r²SCAN gives BaSiO3 [P-1] a stiffness matrix element C45 of 3.6 GPa, a stiffness matrix element C46 of -3.6 GPa and a stiffness matrix element C56 of -3.3 GPa.